Task: estimate the DFT-r2SCAN result for an O atom (bonded to 1 In, 1 Ga and 1 Zn; 2.80 Å from the defect) at an O vacancy holding one H (charge -1; as H on metal; the missing O was bonded to 3 In and 1 Zn; nearest metals Zn at 1.5 Å, Zn at 1.7 Å, Zn at 1.8 Å, Zn at 2.4 Å and Zn at 3.2 Å) in amorphous InGaZnO4 (remark: such values missed their lab check; a learned potential made the glass; metals trap two of the electrons, and in HSE06 such forms are almost never as stable as charge +1; includes a lasting rearrangement of the glass).
Answer: quadrupole coupling C_Q of ¹⁷O 4.24 MHz and field-gradient asymmetry η 0.52